- Ag2ZnSnS4 (AZTS) [No. 121]: DD-RSH-CAM with spin-orbit coupling calculated DD-RSH-CAM minimum direct gap minus fundamental gap 0.00 eV
- Ag3AsS4 [Pmn21]: DD-RSH-CAM with spin-orbit coupling calculated DD-RSH-CAM minimum direct gap minus fundamental gap 0.04 eV
- spinel magnesium orthogermanate: DD-RSH-CAM with spin-orbit coupling calculated DD-RSH-CAM minimum direct gap minus fundamental gap 0.00 eV
- Y4O4S3 [No. 38]: DD-RSH-CAM with spin-orbit coupling calculated DD-RSH-CAM minimum direct gap minus fundamental gap 0.00 eV
- orthorhombic perovskite lanthanum yttriate: DD-RSH-CAM with spin-orbit coupling calculated DD-RSH-CAM minimum direct gap minus fundamental gap 0.04 eV
- BiZn2VO6 [No. 62]: DD-RSH-CAM with spin-orbit coupling calculated DD-RSH-CAM minimum direct gap minus fundamental gap 0.00 eV
- Mg3Te2Se [No. 9]: DD-RSH-CAM with spin-orbit coupling calculated DD-RSH-CAM minimum direct gap minus fundamental gap 0.00 eV
- Ba4OF6 [No. 137]: DD-RSH-CAM with spin-orbit coupling calculated DD-RSH-CAM minimum direct gap minus fundamental gap 0.00 eV
- Be2PN3 [No. 36]: DD-RSH-CAM calculated DD-RSH-CAM minimum direct gap minus fundamental gap 0.13 eV
- Rb2LiGaF6 [No. 166]: DD-RSH-CAM with spin-orbit coupling calculated DD-RSH-CAM minimum direct gap minus fundamental gap 0.00 eV
- raspite (lead tungsten oxide) [No. 14]: DD-RSH-CAM with spin-orbit coupling calculated DD-RSH-CAM minimum direct gap minus fundamental gap 0.04 eV
- ScAl3N4 [No. 31]: DD-RSH-CAM calculated DD-RSH-CAM minimum direct gap minus fundamental gap 0.00 eV